We ran binary-encounter-Bethe (BEB) theory on G0W0 levels//ωB97X-D3(BJ) on gaseous BeCl2 (name: beryllium dichloride) (remark: not checked against measurements) and found that its total electron-impact ionization cross section at 200 eV is 6.00 Å², its total electron-impact ionization cross section at 500 eV is 3.41 Å² and its total electron-impact ionization cross section at 1000 eV is 2.04 Å².

When gaseous CrF5 (name: chromium pentafluoride) is calculated with binary-encounter-Bethe (BEB) theory on G0W0 levels//ωB97X-D3(BJ) (remark: not checked against measurements), the total electron-impact ionization cross section at 200 eV is 8.58 Å², the total electron-impact ionization cross section at 500 eV is 5.84 Å² and the total electron-impact ionization cross section at 1000 eV is 3.77 Å².

We ran binary-encounter-Bethe (BEB) theory on G0W0 levels//ωB97X-D3(BJ) on gaseous NbF5(CO) (name: carbonylpentafluoroniobium) (remark: not checked against measurements) and found that its total electron-impact ionization cross section at 200 eV is 11.3 Å², its total electron-impact ionization cross section at 500 eV is 7.46 Å² and its total electron-impact ionization cross section at 1000 eV is 4.76 Å².